Task: estimate the optB86b-vdW on r²SCAN geometries result for Bi migration by the vacancy mechanism in TiSi [Pnma] (on Si's site, paired with a vacancy of Si, axes b < c < a) (remark: the same calculation in r2SCAN missed its lab check; an upper bound).
Answer: extrinsic diffusion activation energy (fixed vacancy concentration) 2.40 eV

Q: What does RPBE + transition-state theory with a kT/h prefactor give for near-interface O vacancy in HfSiO4/Si(001) (0.9 Å into the amorphous HfSiO4 from interface 1, the upper (001) face of Si against HfSiO4, total charge 0, reaction: Si-Si + H2 → Si-H + H-Si) (remark: one path at one site in one model; not checked against measurements)?
A: The log10(k_forward [s⁻¹]), ZPE included, at 125 °C is -4.6, the log10(k_forward [s⁻¹]), ZPE included, at 400 °C is 2.8, the log10 of the reverse-reaction rate per second with zero-point vibrational energy correction, 125 °C is -7.3 and the log10 of the reverse-reaction rate per second with zero-point vibrational energy correction, 400 °C is 1.2.

Q: What does PBE0-D3(BJ)//ωB97X-D3(BJ) give for the gas-phase insertion RhCl3 + SiF2 → Rh(SiClF2)Cl2 (remark: the same calculation in ωB97M-V missed its lab check on transition metals' reaction enthalpies; a ground state's spin is unsure)?
A: The ΔrH(298 K) is -327.4 kJ/mol.

Q: What does DD-r²SCAN give for Ga at the Zn position neighboring Ag at the Zn position in wurtzite ZnO [P6_3mc] (global-minimum configuration found for each charge state) (remark: not checked against measurements)?
A: The lowest eigenvalue of the elastic dipole tensor in charge state 0 (positive for lattice expansion) is 6.5 eV, the median of the three elastic dipole tensor eigenvalues for the defect with charge 0 (positive when the crystal tends to expand) is 6.5 eV and the maximum eigenvalue of the elastic dipole tensor Pij for q = 0 (positive = expansive) is 7.5 eV.

Task: estimate the r²SCAN ΔSCF result for an O atom (neighbours Ga at 1.86 Å (which has 4 O), In at 2.24 Å (5 O), In at 2.26 Å (7 O), In at 2.32 Å (5 O)) in amorphous In-Ga-Zn-O (In:Ga:Zn = 3:2:1) (pristine, quenched model 6) (remark: not checked against measurements; a learned potential made the glass).
Answer: O 1s chemical shift in binding energy, referenced to the average of all O sites in the defect-free film -0.02 eV

Q: What does PBEsol on HSE06 geometries give for interstitial Ni neighboring a substitutional In impurity in diamond cubic Si [Fd-3m] (charge 0, spin 1/2, about Cs symmetry, nucleus: In with 4 Si at 2.48 to 2.68 Å and 1 Ni at 2.53 Å, part of the defect, 2.53 Å from the atom with the most spin)?
A: The atomic spin population (Voronoi partitioning) is 0.084 electrons.

Q: What does RPBE//rev-vdW-DF2 give for the surface reaction SiH3OCH(CH3)2_ads → SiH2OCH(CH3)2_ads + H_ads on C54-type TiSi2(131) terminated by both Si and Ti atoms (axis convention a < b < c) (remark: not checked against measurements)?
A: The reaction energy with each species adsorbed separately is -0.55 eV.

Q: What does HSE06 hybrid DFT give for O on C's site next to interstitial H in 4H-SiC [P63mc] (on the quasi-cubic site of C, net spin 0 μB at charge +1 and 1 μB at charge 0, in a metastable form at charge +1)?
A: The (+/0) donor level above the valence band is 2.90 eV and the (+/0) donor level below the conduction band is 0.24 eV.

Task: estimate the DFT (PBEsol) result for polar orthorhombic (Pca21) HfO2 with Y on 6.25% of the cation sites and compensating vacancies on 1.56% of the O sites ((111) thin film, in-plane biaxial strain +2%, one Hf30Y2O63 quasirandom supercell, homogeneous ferroelectric switching along the polar/spacer layer-exchange path) (remark: the same calculation in r2SCAN+rVV10 missed its lab check; another path to the same state is lower; real films switch at far lower fields).
Answer: Ec,int from the path's maximum slope, forward direction 16.0 MV/cm and intrinsic coercive field from the maximum slope of the switching path, backward 12.9 MV/cm

Q: What does RPBE on r²SCAN geometries give for Au migration by the vacancy mechanism in HfC [Fm-3m] (on C's site, paired with a vacancy of C) (remark: the same calculation in r2SCAN missed its lab check)?
A: The extrinsic diffusion activation energy (fixed vacancy concentration) is 3.51 eV.

Q: What does PBEsol on r²SCAN geometries give for vacancy-assisted K migration in WSi2 [I4/mmm] (substituting for Si, as a complex with a vacant Si site) (remark: not checked against measurements; may not be converged with the cell's size)?
A: The solute–vacancy binding energy (positive = attractive) is 1.16 eV.

Q: What does LAK on r²SCAN geometries give for P63mc 4H-SiC with 2.78% Tl occupancy of the C sublattice (1.3×10²¹ cm⁻³) (periodically repeated neutral dopants, h site coordinated by 4 Si, r2SCAN lattice constants of the pristine host, site symmetry 3m, no SOC) (remark: not checked against measurements; another form is close in energy, and other methods may prefer it)?
A: The computed average energy of the third-lowest majority-spin impurity band within the band gap, referenced to the valence band maximum is 1.91 eV, the computed bottom of the third-lowest majority-spin impurity band in the gap (above the valence band edge) is 1.53 eV, the computed top of the third-lowest majority-spin impurity band in the gap (above the valence band edge) is 2.20 eV, the band filling of the third-lowest majority-spin defect band in the gap is 98 %, the share on Tl of the third-lowest majority-spin impurity band in the gap is 31 % and the share on Tl's neighbors of the third-lowest majority-spin impurity band in the gap is 25 %.